DFT results

Within HSE06@PBE, a sheet of InSbSeTe2 (remark: doubtful) is found to have an ionization potential of 5.44 eV.
A free-standing 2D crystal of CuI (-1.5% in-plane uniaxial strain perpendicular to the shortest lattice vector) was studied in PBEsol+D3(BJ), where its ionization potential equals 4.59 eV.
Within r2SCAN, a free-standing 2D crystal of Sb2OS2 (+2.4% in-plane uniaxial strain perpendicular to the shortest lattice vector) is found to have an ionization potential of 5.61 eV.
Within PBEsol+D3, a sheet of ZnO is found to have an ionization potential of 4.18 eV.
A free-standing 2D crystal of MoS2 (under an in-plane biaxial strain of -2.4%) was studied in WC, where its ionization potential equals 5.86 eV.
A free-standing 2D crystal of Cu2WS4 (uniaxially strained in-plane by +4%, normal to a shortest lattice vector, remaining dimensions unchanged) was studied in PBEsol, where its ionization potential equals 5.73 eV.
A sheet of HfS2 was studied in PBE, where its ionization potential equals 6.42 eV.
Within PBEsol, a free-standing 2D crystal of Sn3ICl5 (remark: doubtful) is found to have an ionization potential of 6.35 eV.
A sheet of GeSb2SeTe3 (+4% biaxial strain in its plane) was studied in PBEsol (remark: doubtful), where its ionization potential equals 4.79 eV.
Within HSE06, a free-standing 2D crystal of GaS is found to have an ionization potential of 6.47 eV.
Within rSCAN, a free-standing 2D crystal of GeCrTe3 (under an in-plane biaxial strain of +3.2%) is found to have an ionization potential of 5.52 eV.
Within HSE06, a free-standing 2D crystal of BaSb2Te4 (fixed PbSb2Te4 cell) is found to have an ionization potential of 5.48 eV.
A free-standing 2D crystal of SnSSe was studied in BLYP (remark: doubtful), where its ionization potential equals 5.74 eV.
A free-standing 2D crystal of TiS2 was studied in PBE, where its ionization potential equals 5.78 eV.
A free-standing 2D crystal of ordered W0.5Mo0.5Te2 was studied in PBEsol, where its ionization potential equals 4.84 eV.
A free-standing 2D crystal of GeSb2S4 was studied in LDA (remark: doubtful), where its ionization potential equals 5.89 eV.